Simulation summary

triclinic Na2Ni(C3H2O3N3)4·6H2O in P-1 by r2SCAN+rVV10 (remark: the magnetic order is undecided) → net magnetization 0.03 Bohr magnetons per atom
orthorhombic SrMg5Au2 in Immm by DFT-r2SCAN → net magnetization 0.00 Bohr magnetons per atom
hexagonal HfZr in P-6m2 by DFT (LDA) → net magnetization 0.00 Bohr magnetons per atom
monoclinic Mo11FeSi24 in C2 by DFT-r2SCAN → net magnetization 0.00 Bohr magnetons per atom